DFT results

* beta-CdP2 (P43212), Mn on P's site: the study of a defect (r2SCAN, along one configuration coordinate) FWHM of the defect emission band at 300 K 0.25 eV, Huang–Rhys parameter S of the defect center 10.3
* Mg3HgS4 (P-43m), Na on Hg's site: the study of a defect (r2SCAN, along one configuration coordinate) FWHM of the defect emission band at 300 K 0.43 eV, Huang–Rhys parameter S of the defect center 17.5
* Zn<sub>4</sub>Te<sub>3</sub>Se (P-43m, no. 215), substitutional Cu impurity at the Zn site (Cu<sub>Zn</sub>): the study of a defect (r2SCAN+rVV10, along one configuration coordinate) FWHM of the defect emission band at 300 K 0.22 eV, Huang–Rhys parameter S of the defect center 8.7
* fergusonite LuNbO4 (C2/c), Ge on Nb's site: the study of a defect (r2SCAN, along one configuration coordinate) FWHM of the defect emission band at 300 K 0.69 eV, Huang–Rhys parameter S of the defect center 30.3
* W<sub>3</sub>MoSe<sub>8</sub> (P-6m2, no. 187), substitutional Bi impurity at the Se site (Bi<sub>Se</sub>): the study of a defect (r2SCAN+rVV10, along one configuration coordinate) FWHM of the defect emission band at 300 K 0.14 eV
* antiferroelectric lead(II) zirconate, substitutional Fe impurity at the Zr site (Fe<sub>Zr</sub>): the study of a defect (r2SCAN, along one configuration coordinate) FWHM of the defect emission band at 300 K 0.60 eV, Huang–Rhys parameter S of the defect center 13.8
* ZnIn<sub>2</sub>SnP<sub>4</sub> (I-42m, no. 121), substitutional Bi impurity at the Sn site (Bi<sub>Sn</sub>): the study of a defect (r2SCAN, along one configuration coordinate) FWHM of the defect emission band at 300 K 0.25 eV, Huang–Rhys parameter S of the defect center 5.7
* Pb<sub>3</sub>ZrTi<sub>2</sub>O<sub>9</sub> (Pmm2, no. 25), substitutional N impurity at the O site (N<sub>O</sub>): the study of a defect (r2SCAN, along one configuration coordinate) FWHM of the defect emission band at 300 K 0.55 eV, Huang–Rhys parameter S of the defect center 14.1
* Zn<sub>2</sub>Mo<sub>3</sub>O<sub>8</sub> (P6<sub>3</sub>mc, no. 186), substitutional N impurity at the O site (N<sub>O</sub>): the study of a defect (r2SCAN, along one configuration coordinate) FWHM of the defect emission band at 300 K 0.52 eV, Huang–Rhys parameter S of the defect center 11.0
* RbGaO<sub>2</sub> (Pbca, no. 61), substitutional Mg impurity at the Ga site (Mg<sub>Ga</sub>): the study of a defect (r2SCAN, along one configuration coordinate) FWHM of the defect emission band at 300 K 0.63 eV, Huang–Rhys parameter S of the defect center 18.9
* Li<sub>3</sub>PaS<sub>4</sub> (P2/c, no. 13), substitutional Zr impurity at the Pa site (Zr<sub>Pa</sub>): the study of a defect (r2SCAN, along one configuration coordinate) FWHM of the defect emission band at 300 K 0.52 eV, Huang–Rhys parameter S of the defect center 28.6
* moganite (silicon(IV) oxide), substitutional Ga impurity at the Si site (Ga<sub>Si</sub>): the study of a defect (r2SCAN, along one configuration coordinate) FWHM of the defect emission band at 300 K 0.84 eV, Huang–Rhys parameter S of the defect center 17.2
* monoclinic ZrO2 (P21/c), Cr on Zr's site: the study of a defect (r2SCAN, along one configuration coordinate) FWHM of the defect emission band at 300 K 0.70 eV, Huang–Rhys parameter S of the defect center 14.8
* GaAl<sub>3</sub>N<sub>4</sub> (Pm, no. 6), substitutional Si impurity at the N site (Si<sub>N</sub>): the study of a defect (r2SCAN, along one configuration coordinate) FWHM of the defect emission band at 300 K 0.54 eV, Huang–Rhys parameter S of the defect center 7.8
* marcasite iron ditelluride, substitutional Ni impurity at the Fe site (Ni<sub>Fe</sub>): the study of a defect (r2SCAN, along one configuration coordinate) FWHM of the defect emission band at 300 K 0.12 eV
* rhombohedral C60 polymer (carbon), substitutional Ge dopant (Ge<sub>C</sub>): the study of a defect (r2SCAN+rVV10, along one configuration coordinate) FWHM of the defect emission band at 300 K 0.28 eV, Huang–Rhys parameter S of the defect center 2.6